First-principles data

Compound & System & Functional & Remark & A_iso(¹¹⁵In) [MHz] & Smallest-magnitude eigenvalue of the In-115 hyperfine matrix [MHz] & ¹¹⁵In hyperfine interaction along the principal axis of second-strongest coupling [MHz] & Principal hyperfine parameter Aii of ¹¹⁵In (largest in magnitude) [MHz] \\
\hline
amorphous form of InGaZnO4 & In atom (neighbours O at 2.07, 2.08, 2.15, 2.17 and 2.18 Å; nearest metal In at 3.19 Å; 4.97 Å from the defect) at an O vacancy (charge +1; the missing O was bonded to 2 In, 1 Ga and 1 Zn; nearest metals In at 2.1 Å, In at 2.2 Å, Ga at 2.4 Å, Zn at 2.5 Å and In at 3.2 Å) & HSE06 on r2SCAN geometries & not checked against measurements; a learned potential made the glass; this method's Ga and In couplings were 30 to 70% too small in two measured radicals; the isotropic part lacks core polarization; this form is never the stable one in HSE06 & 43.1 & 41.3 & 42.1 & 46.0 \\
In-Ga-Zn oxide (amorphous, 2:1:2 metal atomic ratio) & In atom (neighbours O at 2.17, 2.23, 2.23, 2.26, 2.27, 2.28 and 2.42 Å; nearest metal Ga at 3.07 Å; 4.16 Å from the defect) at an O vacancy (charge +1; the missing O was bonded to 1 In, 1 Ga and 1 Zn; nearest metals Zn at 1.8 Å, In at 1.9 Å, Ga at 2.4 Å, Zn at 3.0 Å and In at 3.3 Å) & HSE06 on r2SCAN geometries & not checked against measurements; a learned potential made the glass; this method's Ga and In couplings were 30 to 70% too small in two measured radicals; the isotropic part lacks core polarization; this form is never the stable one in HSE06 & 52.4 & 51.1 & 51.3 & 55.0 \\